Q: What does HSE06 give for a neutral titanium vacancy defect (site 3 of 3) in Ti₇TaC₄ (R3m) (24-atom cell)?
A: The DOS near E_F (about ±0.4 eV) is 0.376 states/eV per atom.

Q: What does HISS give for a (100) slab of CdZnO₂ (Pna2₁) (11.8 Å film)?
A: The calculated minimum direct band gap is 2.503 eV.

Q: What does r²SCAN give for MgTiCu₄ (F4̄3m)?
A: The unit cell dimension a is 6.874 Å.

Task: estimate the r²SCAN+rVV10 result for neutral lead on the sulfur site (site 3 of 3) in Pb₇S₃SeTe₃ (Cm) (42-atom cell).
Answer: total spin moment m_s of the cell 2 Bohr magnetons and maximum site-projected spin moment 0.489 Bohr magnetons